Computed values

We ran DFT-r2SCAN on Fe6GeSi (P4/mmm) and found that its bulk modulus B$_0$ is 170 GPa. We ran DFT-r2SCAN on Ti4Co2Pt3 (P-3m1) and found that its C$_{11}$ is 292 GPa, its C$_{12}$ is 149 GPa, its C$_{13}$ is 133 GPa, its C$_{33}$ is 244 GPa, its C$_{44}$ is 59.2 GPa and its C$_{14}$ is -37.9 GPa.